According to r2SCAN with HSE06 band edges, As on Si's site in BeCdSi2P4 [I-4] (site 2d at 0 0.5 0.75) has a photoluminescence linewidth at 300 K for recombination of a valence-band hole with the defect in charge state 0 of 0.27 eV.
According to r2SCAN with HSE06 band edges, a Zr monovacancy ($\mathrm{V_{Zr}}$) in rhombohedral Sr$_{6}$CaZr(BO$_{3}$)$_{6}$ [R$\bar{3}$] has an emission FWHM at 300 K for electron capture in charge state -3 of 0.80 eV.
According to r2SCAN+rVV10 with HSE06 band edges, Cd vacancy in Mg2CdTe3 [Cc] has an emission FWHM at 300 K for electron capture in charge state -1 of 0.34 eV.
According to r2SCAN+rVV10 with HSE06 band edges, substitutional N on the S site ($\mathrm{N_{S}}$) in monoclinic AsS$_{2}$ [P2$_{1}$] (site 2a at 0.32 0.51 0.98) has an emission FWHM at 300 K for electron capture in charge state 0 of 0.37 eV.
According to r2SCAN with HSE06 band edges, an O self-interstitial ($\mathrm{O_{i}}$) in kyawthuite (bismuth antimonate) [C2/c] has a photoluminescence linewidth at 300 K for recombination of a valence-band hole with the defect in charge state -2 of 0.61 eV.
At the HSE06 hybrid DFT level, substitutional Pt on the Si site ($\mathrm{Pt_{Si}}$) in β-silicon nitride [P6$_{3}$/m] shows a photoluminescence linewidth at 300 K for recombination of a valence-band hole with the defect in charge state -2 of 0.64 eV.
According to r2SCAN with HSE06 band edges, an O monovacancy ($\mathrm{V_{O}}$) in cubic Mg$_{6}$TiO$_{8}$ [Fm$\bar{3}$m] (site 24e at 0.23 0 0) (remark: further charges may be stable) has a photoluminescence linewidth at 300 K for recombination of a valence-band hole with the defect in charge state +1 of 0.71 eV.
According to r2SCAN with HSE06 band edges, substitutional Mg on the Y site ($\mathrm{Mg_{Y}}$) in rhombohedral Y$_{3}$InO$_{6}$ [R$\bar{3}$] (remark: further charges may be stable) has an emission FWHM at 300 K for electron capture in charge state 0 of 0.63 eV.
According to r2SCAN with HSE06 band edges, substitutional Li on the Zn site ($\mathrm{Li_{Zn}}$) in cubic Mg$_{3}$ZnO$_{4}$ [P$\bar{4}$3m] (remark: further charges may be stable) has an emission FWHM at 300 K for electron capture in charge state 0 of 0.66 eV.
At the r2SCAN with HSE06 band edges level, substitutional vanadium on the Sn site in hexagonal Er$_{3}$CuSnS$_{7}$ [P6$_{3}$] shows an emission FWHM at 300 K for electron capture in charge state 0 of 0.37 eV.
According to r2SCAN with HSE06 band edges, substitutional Mg on the La site ($\mathrm{Mg_{La}}$) in tetragonal La$_{4}$Si$_{2}$O$_{7}$Se$_{3}$ [I4$_{1}$/amd] (site 16h at 0 0.01 0.33) has an emission FWHM at 300 K for electron capture in charge state 0 of 0.45 eV.
At the r2SCAN with HSE06 band edges level, As vacancy in BeSiAsP [Cc] shows an emission FWHM at 300 K for electron capture in charge state +1 of 0.28 eV.